DFT results

(110) FeSi surface (C2/m) by r²SCAN => work function 4.85 eV
(101̄1) Ba₂Cu₃Si surface (P6/mmm) by r²SCAN => work function 2.25 eV
rock-salt SrSe (Fm-3m) by r2SCAN+rVV10 => formation energy -2.39 eV per atom; vs observed: formation enthalpy -385.8 kJ/mol, or -1.999 eV/atom (298 K)
Hg₄Ge₂₃ (Pm3̄n) by r²SCAN => formation energy 0.04 eV per atom
Ag2HgGeSe3S (Cm), (001) surface by r2SCAN+rVV10 (remark: may be polar) => surface energy 0.85 J/m²
K₃Bi₂(PO₄)₃ (C2/c) by r²SCAN => magnetic moment 0.00 μB per atom
LiCrF₆ (R3̄) by r2SCAN+U => density 3.10 g/cm³, energy above competing phases -21 meV/atom
Al₃RhO₆ (R3) by r²SCAN => density 5.14 g/cm³, energy above competing phases 51 meV/atom, cohesive energy 5.99 eV/atom
MnFe₃As₄ (Pm) by r²SCAN => density 7.37 g/cm³, energy above competing phases 38 meV/atom, cohesive energy 3.74 eV/atom, states at Fermi level 0.29 per eV per atom
(101̄0) Mg₂Ni₂Ta₂O₉ surface (P3̄c1) by r2SCAN+U => surface energy 1.27 J/m²
TiGe23N32 (P-43m), (111) surface by r²SCAN (remark: may be polar) => surface energy 2.58 J/m²
K4ZnSe3 (P21/m), (10-1) surface by r2SCAN+rVV10 => surface energy 0.29 J/m²
wurtzite BeS (P63mc), (21-30) surface by r2SCAN+rVV10 => surface energy 0.81 J/m²
MgScHfN₃ (P3₁12) by r²SCAN => volume 11.2 Å³ per atom
(111) La₂Tm₃Ru₂ surface (P1̄) by RPBE => adsorption energy of N by RPBE -1.74 eV
In2O3 (R-3m) by r2SCAN+rVV10 => density 6.97 g/cm³, energy above competing phases 226 meV/atom, cohesive energy 4.45 eV/atom; vs observed: In2O3 (Ia-3): cohesive energy 4.49 eV per atom; In2O3 (cubic, Ia-3): density 7.18 g/cm³ (298 K)